{"formula": "amorphous GaZnO_x (Ga/Zn = 1/1)", "case": "O atom (bonded to 1 Ga and 3 Zn; 3.50 Å from the defect) at an O vacancy (charge +2; the missing O was bonded to 2 Ga and 1 Zn; nearest metals Ga at 2.0 Å, Ga at 2.1 Å, Zn at 2.5 Å, Ga at 3.3 Å and Ga at 3.4 Å)", "xc": "HSE06 on r²SCAN geometries", "remark": "such values missed their lab check; a learned potential made the glass", "quadrupole coupling C_Q of ¹⁷O [MHz]": 1.33}
{"formula": "amorphous Ga-Zn oxide (Ga:Zn = 5:1)", "case": "O atom (bonded to 3 Ga; 3.93 Å from the defect) at interstitial H (charge +1; as a hydroxyl; nearest metals Ga at 2.4 Å, Ga at 2.4 Å, Ga at 2.8 Å, Zn at 2.9 Å and Ga at 3.0 Å)", "xc": "r2SCAN", "remark": "such values missed their lab check; a learned potential made the glass", "quadrupole coupling C_Q of ¹⁷O [MHz]": 6.25, "field-gradient asymmetry η": 0.23}